First-principles data

F-covered amorphous HfO₂ (6.7 F atoms/nm²), reaction Hf* + 4 F* + 3 SiCl4(g) → Hf vacancy + HfFCl3(g) + 3 SiFCl3(g) at a top Hf atom (originally bonded to 5 F and 1 O), in-plane supercell area: 1.19 nm2 / r2SCAN+rVV10 (remark: this method missed its lab check on which materials etch; one patch of a glass that a learned potential made; the surface is metastable, as it has a lower form) / net reaction energy per atom removed 3.25 eV
gas-phase dissociative electron attachment e⁻ + TiCl(NMe2) → Ti(NMe2)⁻ + Cl / PBE0-D3(BJ)//ωB97X-D3(BJ) (remark: not checked against measurements) / thermodynamic energy threshold E_thr at 0 K 4.51 eV